{"compound": "Bi2O6Te", "space_group": "Cmce", "method": "TASK", "conduction-band effective mass [m0]": 0.54}
{"compound": "Br6CsOs", "space_group": "R-3m", "system": "under 1 GPa", "method": "r²SCAN", "maximum site-projected spin moment [μ_B]": 2.071}